Calculated properties

Bi4As2S3 in P-3m1, tellurium at the sulfur position (Te_S) (3-fold site), 1 in 12 by DD-RSH-CAM+SOC → calculated electronic gap between occupied and empty levels 0.000 eV
GaLiK2F6 in Fm-3m, germanium at the gallium position (Ge_Ga), 1 in 4 by PBEsol → total spin moment ms of the cell 1 Bohr magnetons, largest local magnetic moment (spin contribution) 0.290 Bohr magnetons
Ni3Ta4 in Cmmm, neutral nickel on the tantalum site (Ni_Ta) (14-fold site), 28-atom cell, Ni-rich by r²SCAN → energy of formation -0.2 eV
Sn3Ir4La2Sb in P-4m2, neutral oxygen interstitial (O_i), 30-atom cell, from the pure elements by PBEsol → energy of formation -2.2 eV